Simulation summary

r2SCAN+rVV10 predicts that the (105) face of Sn5Pt2Ir3Ti5Li3 (space group I-4m2, #119) (remark: may be polar) has a surface energy σ of 1.9 J/m^2. r2SCAN gives Zr5Sn3O (space group P63/mcm) a K_0 of 130 GPa.